Simulation summary

* beta-Ga₂O₃ (#12), zinc–beryllium defect pair (Zn_Ga–Be_Ga), most stable geometry for each charge state: hybrid DFT (HSE06) (remark: the pair may not be bound; not checked against measurements) lowest principal value of the force dipole tensor at defect charge q = -2, Fermi level at the top of the valence band (positive when it dilates the crystal) -3.7 eV, elastic dipole tensor, middle principal component, q = -2, EF at VBM, positive if the defect expands the lattice -3.3 eV, highest elastic dipole principal value for the defect with charge -2, Fermi level at the top of the valence band (expansion positive) -1.2 eV
* Ga–P bond oxidation in Ga(OH)₂(H₂O)-PH₂ (GaP cluster model) by aqueous H₂O₂, stepwise oxidation mechanism, 3 additional explicit waters, etchant concentration 1 mol/L: ωB97M-V/SMD//B3LYP-D4 (remark: this method missed its lab check; includes the metal's uptake of water; the metal may hold too few waters) electronic energy ΔE of transition state 1 (2 hydrogen transfers and Ga–O bond formation) referenced to the free reactants -11.8 kJ mol⁻¹, ΔE_elec of Int1 (incoming non-aqua ligand coordinated to the metal, bond not yet cleaved) relative to infinitely separated reactants -65.5 kJ mol⁻¹, Eel(TS2, H transfer) − Eel(separated reactants) 20.9 kJ mol⁻¹, electronic energy of IM2 (uncleaved, with a new non-water group attached to the metal) relative to the sum of the isolated reactant energies -40.2 kJ mol⁻¹
* the reaction 5 Ti(C6H6)2(g) + 9 SiH2I2(g) → Ti5Si3(s) + 10 C6H6(g) + 6 SiHI3(g) + 6 H2(g): ωB97M-V with measured sublimation enthalpies and rev-vdW-DF2's formation energy of the solid (remark: this method missed its lab check) ΔH_rxn(298 K) -10.71 eV
* Si2N2O (Cmc21), Co on Si's site, charge +1, spin 3, about C1 symmetry, nucleus: Si with 1 O at 1.61 Å and 3 N at 1.71 to 1.75 Å, 3.09 Å from the atom with the most spin: DD-PBE0 on HSE06 geometries spin-up minus spin-down electron count in the atom's Voronoi cell 0.007 electrons
* proton dissociation step [Co(C₂H₇O₇P₂)(H₂O)₄]^2+ <=> [Co(C₂H₆O₇P₂)(H₂O)₄]^+ + H^+ in water, ligand, in any protonation state: 1-hydroxyethane-1,1-diphosphonate: r2SCAN-D4/SMD//B3LYP-D4 with 12 explicit outer waters (remark: the same calculation in ωB97M-V/SMD missed its lab check; the method's mean absolute error on like measurements is 2.6 log units; a species may have a lower form) acid dissociation exponent at 25 °C -1.5
* monoclinic ZrO2 (P21/c), N on O's site next to Ta on Zr's site, charge -1, spin 1/2, on the O site with 4 Zr at a mean 2.21 Å, about C1 symmetry, nucleus: O with 1 Ta at 2.13 Å and 3 Zr at 2.19 to 2.28 Å, 2.13 Å from the atom with the most spin: DD-PBE0 on HSE06 geometries isotropic ¹⁷O HFCC 1.41 MHz, anisotropic ¹⁷O hyperfine coupling constant b (A∥ = a + 2b) -4.71 MHz, CQ(¹⁷O) -1.05 MHz, spin-up minus spin-down electron count in the atom's Voronoi cell 0.051 electrons
* amorphous phase of TiSi₂O₆, one NO molecule, at one cell's bottleneck, in a ring of 7 Si and 7 O atoms, centred 1.76 Å from the nearest atom of the undisturbed glass, closest contact N to O 2.48 Å, at the transition state: r2SCAN+rVV10 (remark: a learned potential made the glass; the search can miss sites where the gas takes an electron or reacts) highest harmonic vibrational wavenumber of the guest in the rigid glass 1930 cm⁻¹, 2nd highest guest harmonic frequency in the frozen-host approximation 260 cm⁻¹, ω_harm of the guest (3rd highest mode, fixed host) 240 cm⁻¹, guest harm. vib. freq. (4th highest, glass fixed) 220 cm⁻¹, guest harm. vib. freq. (5th highest, glass fixed) 190 cm⁻¹
* additional lanthanum atom in the amorphous Zr₂Al₂O₇ matrix, q = +3, mean over supercells: DD-PBE0 on r2SCAN geometries (remark: not checked against measurements; a learned potential made the glass; a lower path may be missing) diffusion barrier for 10 Å of travel starting at the global-minimum site 5.95 eV
* gallium aluminum phosphide GaAl₃P₄ (#215), tantalum atom occupying an aluminum lattice site (Ta_Al), alloy with ordered site occupancies: r2SCAN with HSE06 band edges (remark: spin-orbit coupling matters here, and is left out; less sure for a partly filled d or f shell) (+2/+1) defect level above the top of the valence band 0.66 eV, (+2/+1) defect level below the bottom of the conduction band 1.65 eV, (+1/0) defect level above the top of the valence band 1.31 eV, (+1/0) defect level below the bottom of the conduction band 1.00 eV
* amorphous oxide with a metal composition of In:Ga:Zn = 5:1:6, O atom (bonded to 4 Zn; 2.85 Å from the defect) at two interstitial H from a split H2 (charge 0; as one H on metal and a hydroxyl; the metals nearest to either H are Zn at 1.7 Å, Zn at 1.8 Å, In at 2.7 Å, Zn at 2.7 Å and Zn at 2.7 Å): DFT (r2SCAN) (remark: not checked against measurements; a learned potential made the glass; with the core hole its sign may differ) initial-state chemical shift of the O 1s binding energy from its mean in the defect-free film 0.34 eV, initial-state contribution to the O 1s binding energy shift, referenced to the same atom with no defect present -0.23 eV
* Cl-covered Ge(110), neutral Te atom on Ge's site, A = 1.36 nm² per surface cell: rev-vdW-DF2//r2SCAN+rVV10 (remark: r2SCAN+rVV10 missed its lab check; includes the strain of a crowded layer) segregation energy, 6th atomic layer → first (top) atomic layer (negative = favourable) -1.60 eV, segregation energy from the sixth atomic layer to the third atomic layer, negative if favourable -0.76 eV, segregation energy from the sixth to the fourth atomic layer, negative if favourable -0.26 eV, sixth-to-top-layer segregation energy, site Cl evolved as ½ Cl₂ (negative = favourable) -0.62 eV
* Al₂O₃(0001) (α phase, clean surface), F atom (bonded to Al of the surface) of reacted SF4 (split into F3S (on O) and F (on Al)), adsorbed at a surface density of 0.73 × 10¹⁴ per cm²: r2SCAN on r2SCAN+rVV10 geometries (remark: other products may be lower) net Bader charge of the fluorine atom in the ground state -0.83 e, Bader charge of F with the core hole (hole charge included) -0.01 e, number of electrons gained by the adsorbate on core-hole formation from Bader analysis, which overestimates the charge transfer 0.18
* cubic Y2O3 (Ia-3), Fe on Y's site, on the Y site with 6 O neighbours at a mean 2.28 Å, net spin 4 μB at charge +1 and 5 μB at charge 0: HISS (remark: the host also self-traps holes; such barriers missed their lab check, and real ones can be far lower) classical barrier for hole capture at charge state 0 (configuration-coordinate diagram) 0.00 eV, Marcus barrier for hole capture in charge state 0 0.01 eV
* BN (#216), vacancy–silicon defect pair (V_B–Si_B), charge +1, spin 3/2, about Cs symmetry, nucleus: N with 3 B at 1.52 to 1.53 Å, 2.85 Å from the atom with the most spin, mean of 2 alike: PBEsol on HSE06 geometries a_iso(¹⁴N) 10.4 MHz, nitrogen-14 anisotropic hyperfine parameter (A∥ − a)/2 9.86 MHz, ¹⁴N NQCC 1.80 MHz, spin-up minus spin-down electron count in the atom's Voronoi cell 0.573 electrons
* near-interface V_O–N defect in the m-HfO₂(001)/a-SiO₂ stack, 0.6 angstroms inside the SiO₂ (amorphous) from interface 1: hybrid DFT (HSE06) (remark: one site in one model; a metastable level; this method missed its lab check) (0/-1) charge transition level above the VBM of monoclinic HfO₂ 2.30 eV
* dissociative ionization of gas-phase HfCl₄(OH₂) by electron impact to give HfCl₃(OH₂)⁺ + Cl + 2e⁻: CCSD(T)//ωB97X-D3(BJ) (remark: not checked against measurements) thermodynamic threshold (T = 0 K) 11.23 eV
* protolytic elimination of HI from TiI₄ + PH₃ to form Ti(PH₂)I₃ in the gas phase: transition-state theory with Eckart tunneling on r2SCAN-D4//ωB97X-D3(BJ) (remark: the same calculation in ωB97M-V missed its lab check on rates) log₁₀[k∞(100 °C)/(cm³ molec⁻¹ s⁻¹)] -32.4, log₁₀[k∞(200 °C)/(cm³ molec⁻¹ s⁻¹)] -28.2, log₁₀[k∞(300 °C)/(cm³ molec⁻¹ s⁻¹)] -25.4, log₁₀[k∞(400 °C)/(cm³ molec⁻¹ s⁻¹)] -23.4
* (101)-oriented α-cristobalite SiO₂ with a single-silanol surface concentration of 4.9 × 10¹⁴ cm⁻², N atom (in CH5GaN; bonded to 2 H and Ga; accepting an H bond from O) of the adsorbed product of the step O-GaMe2* + NH3 → O-GaMe(NH2)* + CH4 (earlier: GaMe3 binds at O-H and loses Me as CH4), adsorbed at a surface density of 0.61 × 10¹⁴ per cm²: PBEsol ΔSCF on r2SCAN+rVV10 geometries (remark: its lab check passed, but had no case like this; the product may have lower forms) N 1s binding energy (referenced to the vacuum level of the adsorbate-free surface, calibrated to one measured line) 404.51 eV
* amorphous In-Ga-Zn oxide (In:Ga:Zn = 4:1:1), In atom (bonded to 5 O; 2.80 Å from the defect) at interstitial H (charge +1; as a hydroxyl; nearest metals Ga at 2.7 Å, Ga at 2.7 Å, In at 2.8 Å, In at 2.8 Å and In at 3.0 Å): HSE06 on r2SCAN geometries (remark: such values missed their lab check, which had only other elements; a learned potential made the glass) ¹¹⁵In nuclear quadrupole coupling constant (C_Q) 170 MHz
* CH₃OH* → CH₂OH* + H* on acac-precovered Ir(211) (1.6 acac/nm²), 1.82 nm² cell, acac: acetylacetonate: harmonic transition-state theory on RPBE//rev-vdW-DF2 (remark: the layer has a lower arrangement that the search missed; the layer rearranges into a higher form than its reference, and a lower one may exist; the search may have missed a lower arrangement of the layer; any barrier to entering the layer is left out) log10 of the reactive sticking coefficient at 300 °C, neglecting site blocking by the layer -5.2
* wurtzite AlN, zirconium–oxygen defect pair (Zr_Al–O_N), charge 0, spin 1, about Cs symmetry, nucleus: Al with 4 N at 1.85 to 1.90 Å, 3.33 Å from the atom with the most spin: r2SCAN on HSE06 geometries (remark: the ground state is unsure) ²⁷Al quadrupolar coupling constant -3.02 MHz, spin-up minus spin-down electron count in the atom's Voronoi cell 0.011 electrons
* short-circuited metal-insulator-metal stack (metal: Pt(111), insulator: wurtzite AlN(0001)), 8 cation planes thick, fcc Pt strained to fit the film, single domain, with 1/3 F added for each outermost cation at its top interface, polarized away from the top interface, at the interface that the polarization points toward: r2SCAN+rVV10 (remark: not checked against measurements; an interface reacted) N_contacts/A for Al(film)–Pt(electrode) 24.0 per nm², d_min(Al_film–Pt_electrode) 2.53 Å, average length of interfacial contacts between Al atoms of the film and Pt atoms of the electrode 2.71 Å
* the gas-phase insertion InF3 + SiHCl → In(SiHClF)F2: ωB97X-D3(BJ) ΔSr(T = 298 K, P = 1 bar) -149.9 J/(mol K), reaction zero-point energy change ΔE_ZPE 12.4 kJ mol⁻¹
* Si(100)-(2×1):H with one H bonded to each Si of every dimer, band of the C-C stretch of CH bonded to two C and Hf (mixed with the bend of CH bonded to two C and Hf; the 2nd highest in wavenumber of 3 such; 5 modes per cell) at the reacting site after the step Si-H* + Hf(MeCp)2Me(OMe) → Si-Hf(MeCp)2(OMe)* + CH4, in-plane cell area of 1.2 nm²: r2SCAN+rVV10 (remark: the product may have lower forms) intensity-weighted centroid of the harmonic frequencies 1407 cm⁻¹, harmonic frequency with H replaced by D 1363 cm⁻¹